With DFT (PBEsol), we obtain for ReLi2Cl6 in R-3 (remark: not the ground state; doubtful: it includes the strain energy of another functional's geometry) a ΔHf of -1.21 eV per atom.
Calculations on VAsCl in Amm2 (-4.5% isotropic strain within the (100) plane) with PBE+D3(BJ) (remark: doubtful) yield a largest on-site spin moment of 0.321 Bohr magnetons.
Calculations on ReMoO6 in Cmmm (+0.75% biaxial strain in the (100) plane) with DFT (PBE) yield a cell volume per atom of 15.2 Å³ per atom.
Calculations on Zn4SeTe3 in I-42m with Stillinger-Weber (force field) yield a cell volume per atom of 26.9 Å³ per atom.
With r2SCAN+rVV10, we obtain for MoWSe6 in P4mm (remark: doubtful) a density of states within about 0.2 eV of the Fermi energy of 0.289 states/eV per atom.
With PBE+U, we obtain for tetragonal PbTiO3 in P4mm (-2% biaxial strain in the (001) plane) a calculated smallest direct gap of 2.663 eV.
Calculations on Ca2LaNbO6 in Pmm2 with DFT-LDA yield an electron band mass of 0.63 m_e.
With DFT (PBEsol), we obtain for Cd2MnS3 in Imm2 (+2.25% [010] uniaxial strain, lateral dimensions fixed) an average nearest-neighbour interatomic distance of 2.443 Å, a shortest S–neighbor distance in the first coordination shell of 2.391 Å and a longest S bond length in the first coordination shell of 2.543 Å.
With DFT (PBE), we obtain for InAlN2 in R-3m (on the lattice of ScAlN2) an average nearest-neighbour interatomic distance of 2.110 Å and a mean bond length between the In site and its 6 nearest neighbours of 2.257 Å.
With DFT-LDA, we obtain for Ti3Nb2N5 in R-3m (+1.2% shear strain between [11-20] and [0001]) a density of states within about 0.2 eV of the Fermi energy of 0.412 states/eV per atom, a ΔE vs. the undeformed cell of 1.053 meV atom⁻¹ and a shear stress of 2.914 GPa.
With PET-OMAD-S (machine-learned potential), we obtain for TaVN2 in Pmm2 (uniaxial [100] strain of -3%) (remark: without LO-TO splitting) a highest phonon wavenumber at q = 0 (without LO–TO splitting) of 638 cm^-1.
Calculations on HfSi2O6 in C222 with DFT (PBE) yield an electron band mass of 0.58 m_e.